hydroxylated monoclinic HfO2(-111), with 2.3 terminal OH and 2.3 bridging OH per nm², gain peak (mostly the bend of CH bonded to two C and Hf; the 4th highest in wavenumber of 4 such) in the infrared difference spectrum (after less before, reacting groups only, field normal to the surface, 20 cm-1 line width) of the step O-H* + HfCp2Cl2 → O-Hf(C5H5)2Cl* + HCl, 1.3 nm² cell
functional: r²SCAN+rVV10
remark: such values missed their lab check in r2SCAN+rVV10; other bonds also changed, which the equation doesn't show; the product may have lower forms
harmonic wavenumber: 1036 cm-1

tin interstitial in amorphous SiBCN with 8% hydrogen, EF − E_VBM = Eg/2
functional: r²SCAN+rVV10 on r²SCAN geometries
remark: not checked against measurements; the glass is a bond-switching model; no lower charge was tried; the guest binds to a flaw of the glass in some cells
most stable charge state: 0.00 e

fivefold site on the (100) surface of ScF3, ligand transfer F* + AlCl(CH3)2 → CH3* + AlFCl(CH3), which hands CH3 to a top Sc atom (originally bonded to 5 F; already with 2 CH3 in place of as many F), A = 1.62 nm² per surface cell
functional: r²SCAN+rVV10
remark: this method missed its lab check on barriers; a lower path may exist
activation barrier (from the adsorbed state): 2.70 eV
transition-state energy (relative to the separated reactants): 0.22 eV

AlPt in P213, #198, free-standing 1.22 nm thick (100) film, ordered adsorption of 4.2 H atoms per nm² on the upper surface of a film 10 atomic layers thick, both surfaces ending in Al/Pt and cut 0.92 Å above the next Al/Pt layer, current flow at 300 K along the in-plane <100> direction that conducts better
functional: PBEsol + non-self-consistent spin-orbit coupling on rescaled r²SCAN geometries
remark: not checked against measurements
ballistic conductance per width: 4.57 G₀/nm
ballistic conductance per cross-sectional area: 0.291 ×10¹⁵ S/m²
ratio to the bulk's ballistic conductance per area: 1.47
ratio to the bulk's conductivity (at the same constant relaxation time): 1.43
ratio to the clean film's ballistic conductance (along the same crystal direction): 1.02

Ga2O3 (amorphous), Ga atom (bonded to 4 O; 2.44 Å from the defect) at interstitial H (charge +1; as a hydroxyl; nearest metals Ga at 2.4 Å, Ga at 2.5 Å, Ga at 2.8 Å, Ga at 3.0 Å and Ga at 3.1 Å)
functional: HSE06 on r²SCAN geometries
remark: such values missed their lab check; a learned potential made the glass; includes a lasting rearrangement of the glass
quadrupole coupling C_Q of ⁷¹Ga: -13.5 MHz

gaseous GaMeF, name: fluoro(methyl)gallium
functional: G0W0@ωB97X-D3(BJ)//ωB97X-D3(BJ)
remark: not checked against measurements
binding energy of occupied level 7 (counted from the highest, with levels of like energy grouped): 14.8 eV
binding energy of occupied level 8 (counted from the highest, with levels of like energy grouped): 15.3 eV
binding energy of occupied level 9 (counted from the highest, with levels of like energy grouped): 15.6 eV
binding energy of occupied level 10 (counted from the highest, with levels of like energy grouped): 22.7 eV
binding energy of occupied level 11 (counted from the highest, with levels of like energy grouped): 26.7 eV
binding energy of occupied level 12 (counted from the highest, with levels of like energy grouped): 34.6 eV

beta-silicon carbide, substitutional Na on the C site, charge state +2, 1 unpaired electron, off-center Na, free-carrier scattering neglected, defect concentration 1×10²⁰ cm⁻³, T = 300 K, RTA
functional: HSE06 (partly with r²SCAN force constants) + T-matrix and Boltzmann transport
remark: the same calculation in r2SCAN missed its lab check on dopants that give free carriers; the defect's scattering is probably a little low; leaves out scattering by the defect's spin or reorientation; from a small supercell, whose images affect the defect strongly; rough, as an atom is too loosely held to be harmonic
phonon frequency (below which 50% of the heat is carried): 2.2 THz
phonon mean free path (below which 50% of the heat is carried): 1100 nm

the reaction Co(acac)3* → Co(acac)2* + acac* on Co/Si-terminated CoSi(100) precovered with 2.6 CH3 per nm², 1.56 nm² cell, acac: acetylacetonate
functional: harmonic transition-state theory on rev-vdW-DF2
remark: this method missed its lab check on clean surfaces' barriers; the surface itself rearranges; any barrier to entering the layer is left out; DFT didn't follow the whole path; an earlier saddle may be higher; may be too fast, as any rise to the separated fragments isn't counted
log10 of the reaction probability per collision from the gas (300 °C, if the layer doesn't block it): -2.5

AlN(0001) with H background coverage around the reaction site, reaction AlCl3(g) + NH2* → NH(AlCl2)* + HCl(g) (exchange with a surface group; the two bonds swap partners) at a surface Al atom, θ_H = 0.75 ML, neighbouring Al site occupied by H, cell area 1.00 nm²
functional: rev-vdW-DF2//r²SCAN+rVV10
remark: not checked against measurements; a higher saddle may lie on the way; a lower path may exist; no saddle was found; the surface rearranged as it relaxed
activation barrier (from the start of the path): 2.99 eV

hydroxylated monoclinic ZrO2(-111), with 4.5 bridging OH per nm², reaction O-Zr(OMe)3* + H2O → O-Zr(OH)(OMe)2* + MeOH (co-reactant's ligand exchange; following O-H* + Zr(OMe)4 → O-Zr(OMe)3* + MeOH; the grafted Zr is bonded to two O of the surface), 1.33 nm² cell
functional: HSE06-D3(BJ)//r²SCAN+rVV10
remark: not checked against measurements
adsorption energy before reaction (negative if bound): -1.09 eV
reaction energy (from the separated reactants to the separated products): 0.16 eV
reaction energy (from the separated reactants to the separated products, at the best site found): 0.12 eV
reaction energy (from the separated reactants to the adsorbed products, before desorption): -0.48 eV
desorption energy of the gaseous product: 0.64 eV

gallium(III) nitride (GaN), complex formed by substitutional B on the Ga site and substitutional In on the Ga site, charge +1, C1 symmetry, local vibrational mode: the 4th highest of 9, mostly of atoms other than the defect's B, in a phonon gap
functional: r²SCAN
share of the mode's kinetic energy (on an N 1.51 Å from the defect's B): 0.38
share of the mode's kinetic energy (on an N 1.52 Å from the defect's B): 0.33
share of the mode's kinetic energy (on an N 1.55 Å from the defect's B): 0.18

freestanding (101)-oriented tetragonal ZrO2 (P42/nmc) thin film with a thickness of 6 cation layers, orientation referred to a 3.6 Å × 3.6 Å × 5.2 Å cell, uncovered faces, each 45 Å² cell containing 2 Nd in place of central-layer Zr plus 1 O vacancy
functional: one-shot HSE06 on r²SCAN+rVV10 orbitals and geometries
remark: not checked against measurements; the doped film is only metastable; the k-mesh can miss a band edge; 4f levels left out
ionisation energy (face with the higher vacuum level): 7.89 eV
ionisation energy (face with the lower vacuum level): 7.37 eV
electron affinity (face with the higher vacuum level): 2.92 eV
electron affinity (face with the lower vacuum level): 2.39 eV
computed band gap (counting any surface states): 4.98 eV

shorted capacitor of tetragonal (P4mm) PbZr0.5Ti0.5O3 (001) between Ru(0001) electrodes, 11 cation planes thick, ending in (Zr,Ti)O2, ordered alloy, hcp Ru strained to fit the film, abrupt single-domain model, at the interface that the polarization points away from
functional: r²SCAN+rVV10
remark: not checked against measurements
areal density of contacts from the film's Ti to the electrode's Ru: 12.6 per nm²
shortest length of contacts from the film's Ti to the electrode's Ru: 2.71 Å
mean length of contacts from the film's Ti to the electrode's Ru: 3.15 Å

hexagonal lanthanum(III) oxide in P-3m1, #164, complex formed by substitutional F on the O site and substitutional Y on the La site, ground-state configuration in each charge state
functional: r²SCAN
remark: not checked against measurements
lowest principal value of the elastic dipole (positive if it expands the crystal) (charge -1, Fermi level at the valence band top): 1.6 eV
middle principal value of the elastic dipole (positive if it expands the crystal) (charge -1, Fermi level at the valence band top): 6.1 eV
highest principal value of the elastic dipole (positive if it expands the crystal) (charge -1, Fermi level at the valence band top): 7.7 eV

Si0.5Ge0.5(100) with every Si–Ge dimer saturated by OH (on Si) and H (on Ge), adjacent dimers in a row oppositely oriented, N atom (in C8H25HfN4; bonded to H, 2 C and Hf) of reacted Hf(NMe2)4 (turned into C8H25HfN4 (with H from the slab, on O)), surface concentration Γ = 0.82 nm⁻²
functional: r²SCAN ΔSCF on r²SCAN+rVV10 geometries
remark: its lab check passed, but had no case like this; one random arrangement of the alloy; other products may be lower
core-level N 1s binding energy (from the vacuum level of the adsorbate-free surface, calibrated to one measured line): 404.20 eV

aqueous-phase Si-H bond rupture in the silicon model Si(SiH3)2(OH)-H by H3O⁺-driven acid hydrolysis, adduct-free direct pathway, 1 M etchant, 3 added explicit waters
functional: ωB97M-V/SMD//B3LYP-D4
remark: this method missed its lab check; probably too high, as the hydronium must stay beside the bond
electronic energy of the reactant complex relative to the separated reactants: -33.0 kJ/mol
electronic energy of the transition state relative to the separated reactants (Si-O forms, Si-H breaks and 2 H transfers): 64.3 kJ/mol
electronic energy of the product complex relative to the separated reactants: -73.1 kJ/mol

α-aluminium oxide, W interstitial, total magnetic moment 1 μB for q = +3 and 2 μB for q = +2, metastable configuration at q = +3
functional: DD-r²SCAN
remark: one charge is never the lowest (negative U); the same atoms are lower as another defect
mass-weighted displacement ΔQ between the charge states (+3/+2): 0.99 amu^½ Å
largest displacement of an atom between the charge states (+3/+2): 0.10 Å

surface reaction between Zn(C2H5)2F* and RhF5* giving Rh(C2H5)F5* and Zn(C2H5)F* on rhodium (111)
functional: harmonic transition-state theory on r²SCAN+rVV10//rev-vdW-DF2
remark: the same calculation in rev-vdW-DF2 missed its lab check on barriers; the energy of spin polarization is rev-vdW-DF2's; only an estimate, as no saddle converged; the slab's lower magnetic state isn't used; a reactant or product has no intact minimum; further bonds break past the saddle
log10 of the backward rate constant in s⁻¹ (300 °C, per site at unit coverages): 10.5

interstitial F at the coincidence interface of Al3Sc(111) with Si-terminated 3C-SiC(111), area per solute 1.16 nm², supercell with 4:13 surface cells, rotation angle 13.9°, in-plane strains in SiC of 4.1% and 4.1%
functional: r²SCAN
remark: this method missed its lab check; an idealized interface, with no sites tried inside the SiC; the conductor would break within itself first
Rice-Wang change in the work of separation per solute atom (negative if embrittling) (solute on the Al3Sc fracture surface): -1.47 eV
change in the work of separation per area (solute on the Al3Sc fracture surface): -0.20 J/m²

polar Pca2₁ Hf0.5Zr0.5O2 with cation-site fractions of 6.25% La and 6.25% P, zero stress, single Hf14Zr14La2P2O64 SQS, lowest-energy unconstrained switching path found, 32 f.u. reversed
functional: LDA
remark: not checked against measurements; the polar phase is strongly distorted; a more distorted form of the stress-free polar phase is lower; the path passes a structure below both polar states; its saddle is one of uniform reversal
switching barrier: 4.0 meV per formula unit

fluorine-on-oxygen substitutional defect in In2O3 (amorphous), on a threefold-coordinated O site with In neighbors at 2.07, 2.08 and 2.14 Å in the pristine host
functional: HSE06
remark: a learned potential made the glass; not checked against measurements; one site in one model
Fermi level, counted upwards from the conduction band minimum, at which the ion takes two electrons and parts into a neutral O vacancy and a distant ion (charge +1): 0.93 eV

reaction AlCl3* → AlCl2* + Cl* on Al-terminated Al3Ti(110) precovered with 3.6 CH3CH(CH3)O per nm², lateral cell area: 1.4 nm²
functional: r²SCAN+rVV10//rev-vdW-DF2
remark: the same calculation in rev-vdW-DF2 missed its lab check on clean surfaces' barriers; the layer rearranges into a higher form than its reference, and a lower one may exist; no saddle was found on the path
energy of the proposed path's top relative to the gas-phase reactant: -1.94 eV
energy of the proposed path's top less that on the clean surface, both relative to the gas: -0.09 eV

a shorted capacitor of tetragonal (P4mm) BaTiO3 (001) between Ni-ended NiAl(001) electrodes, 17 cation planes thick, ending in TiO2, CsCl-type NiAl strained to fit the film, abrupt single-domain model
functional: PBEsol in Quantum ESPRESSO on r²SCAN+rVV10 geometries
remark: the same calculation in HSE06 missed its lab check; carriers spilled into the film in r2SCAN+rVV10, so barriers and fields reflect a pinned band edge, not the interface
electron barrier (interface that the polarization points away from): 0.04 eV
electron barrier (interface that the polarization points toward): -0.27 eV
hole barrier (interface that the polarization points away from): 1.77 eV
hole barrier (interface that the polarization points toward): 2.08 eV

OH/H-terminated Ge(100)-(2×1) (one of each per dimer, all OH on the same side of the dimer row), O atom (in C4H10AlO; bonded to C and Al) of the adsorbed product of the step O-H* + AlMe2(OiPr) → O-AlMe(OiPr)* + CH4, surface concentration Γ = 0.78 nm⁻²
functional: r²SCAN ΔSCF on r²SCAN+rVV10 geometries
remark: its lab check passed, but had no case like this; the product may have lower forms
core-level O 1s binding energy (from the vacuum level of the adsorbate-free surface, calibrated to one measured line): 535.06 eV